DFT results

According to r²SCAN+rVV10, C13H12Br2N2OZn in No. 2 has an electron mass 6° off the a-axis of 12 m0, an effective electron mass along a direction 6° from [010] of 28 m0 and an effective mass of electrons at an angle of 7° to the normal of the ab plane of 34 m0. According to r²SCAN+U+rVV10, Rb3K3MnBr8 in No. 166 has an ab-plane effective electron mass of 0.44 m0 and an electron effective mass along [001] of 0.43 m0. According to DFT (r2SCAN), CaEuNBr in No. 160 has an ab-plane effective electron mass of 0.65 m0 and an electron effective mass along [001] of 1.2 m0. According to DFT (r2SCAN), Np2PuO6 in No. 71 has a me*[010] of 5.0 m0, an electron mass parallel to the a-axis of 9.9 m0 and an electron effective mass along [001] of 13 m0. According to r²SCAN+rVV10, MgMnSe2 in R3m has an ab-plane effective electron mass of 1.8 m0 and an electron effective mass along [001] of 2.9 m0. At the r²SCAN+rVV10 level, Cs2Rb2HgSb2 in R-3m shows an ab-plane effective electron mass of 0.30 m0 and an electron effective mass along [001] of 0.29 m0. At the r²SCAN+rVV10 level, CuC2S2O6F6 (cupric triflate) in No. 2 shows an electron mass 2° off the a-axis of 16 m0. According to r²SCAN+rVV10, KIO2Cl2 in No. 63 has an electron mass parallel to the a-axis of 0.79 m0, an electron effective mass along [001] of 15 m0 and a me*[010] of 24 m0. According to DFT (r2SCAN), Li2CaMgCl6 in R3 has an ab-plane effective electron mass of 1.3 m0 and an electron effective mass along [001] of 1.9 m0. According to r²SCAN+rVV10, C5H10Br2O2 in No. 14 has a conduction-band effective mass at 20° from the c axis of 2.2 m0, a mn* at 20° to the bc-plane normal of 3.3 m0 and a me*[010] of 3.9 m0. According to DFT (r2SCAN), PdGaF5 in Immm has an electron mass parallel to the a-axis of 2.5 m0. According to DFT (r2SCAN), SrMgSi in No. 62 has a me*[010] of 0.13 m0, an electron effective mass along [001] of 0.90 m0 and an electron mass parallel to the a-axis of 1.0 m0.